{"compound": "ordered Ba₀.₅Sr₁.₅CaMoO₆", "space_group": "P-4m2", "method": "PBE", "remark": "doubtful: the cell and its end members may not have kept one structure", "energy of mixing ΔE_mix (reference states: Ba₂CaMoO₆ and Sr₂CaMoO₆, both in space group Fm-3m) [meV per atom]": 0.930}